Calculated properties

Q: What does WC give for Ru₃WMo₄ [I4/mmm, no. 139]?
A: The D(E) averaged from about 0.2 eV below to about 0.2 eV above EF is 1.399 states/eV per atom.

Q: What does BEEF-vdW give for WNi2Pt2 [C2/m]?
A: The cell volume per atom is 14 Å³ per atom.

Q: What does PBEsol give for Bi₂Sr₃S₄Te₂ [R3̄m, no. 166] (remark: doubtful: it includes the strain energy of another functional's geometry)?
A: The formation enthalpy is -1.3 eV per atom.

Q: What does PET-OMat-S (machine-learned potential) give for Cd₂MgO₃ [P3̄m1, no. 164] (+0.75% biaxial strain in the (0001) plane)?
A: The Tr(κL)/3 at 300 K is 4.118 W m⁻¹ K⁻¹, the lattice contribution to the thermal conductivity normal to the c axis at 300 K is 4.207 W m⁻¹ K⁻¹, the κL,c(300 K) is 3.940 W m⁻¹ K⁻¹ and the directionally averaged lattice thermal conductivity at 300 K without isotope scattering is 4.158 W m⁻¹ K⁻¹.

Task: estimate the MS2 result for AlNaSeS [C2, no. 5].
Answer: electron effective mass 0.28 m₀

Task: estimate the r2SCANh result for ZnCd₃RbPAs₂ [Pmm2, no. 25] (on the lattice of RbMg3ZnPAs2).
Answer: calculated minimum direct band gap 1.033 eV

Q: What does HISS give for NbMo4Si [Amm2] (+2% uniaxial strain along [001])?
A: The cell volume per atom is 15 Å³ per atom.

Q: What does PBEsol give for Bi₃In₄SbS₁₂ [Pm, no. 6]?
A: The bulk modulus is 39 GPa.